First-principles data

crystal	symmetry	case	theory	remark	E_form [eV]
Ta13Mo3	#38	He_i^{0}, 32-atom simulation cell, Ta-rich chemical potentials	r²SCAN	-	3.50
MgLaSn	#129	C_i^{0}, pure-element reservoirs, 24-atom supercell	r²SCAN	-	1.08
CaMgAl	#12	v_Al^{0}, pure-element reservoirs, 36-atom supercell	r²SCAN	-	1.19
BaLaBi	I4/mmm	neutral La-on-Ba antisite, 30-atom cell, from the pure elements	HSE	doubtful: it includes the strain energy of another functional's geometry	0.52
In2Ga3Al2Sb7	#44	Al_Sb^{0} (site 5 of 7), pure-element reservoirs, 28-atom supercell	MACE-MPA-0+D3(BJ) (machine-learned potential)	-	1.24
HfNi3Ge2	#194	Ge_Ni^{0} (11-fold site), pure-element reservoirs, 36-atom supercell	GGA-PBEsol	-	1.66
Hf6PtSn	#200	Sn_Pt^{0}, pure-element reservoirs, 32-atom supercell	SCAN+rVV10	doubtful: it includes the strain energy of another functional's geometry	0.72
Mg2VO3	Immm	neutral Mg vacancy, 48-atom cell, from the pure elements	r²SCAN	-	2.29
InGaBP3	#8	v_In^{0}, pure-element reservoirs, 36-atom supercell	GGA-PBEsol	-	2.54
Sc4RhPdGa2	#166	v_Rh^{0}, pure-element reservoirs, 32-atom supercell	PET-MAD-S 1.6 (machine-learned potential)	doubtful: the cell's symmetry or starting geometry may have kept it from a lower structure	2.18
Mg2La3Pt2AuIn	Amm2	neutral Mg-on-In antisite, 36-atom cell, from the pure elements	WC	doubtful: it includes the strain energy of another functional's geometry	0.32
NbMo4SSe9	-	Mo_Se^{0} (site 2 of 5) in a sheet, pure-element reservoirs, 30-atom supercell	r²SCAN	-	3.96
Zr4RuPd	#123	v_Zr^{0} (13-fold site), pure-element reservoirs, 24-atom supercell	GAM	-	5.03
Ti3MnFe2	P4/mmm	neutral Fe-on-Mn antisite, 24-atom cell, from the pure elements	MACE-MPA-0 (machine-learned potential)	-	-0.10
CuIrGeS4	#74	S_Ir^{0}, pure-element reservoirs, 28-atom supercell	PET-OMat-S+D3(BJ) (machine-learned potential)	-	2.98
Fr2GeP2	#72	v_P^{0}, pure-element reservoirs, 30-atom supercell	HSE	-	1.83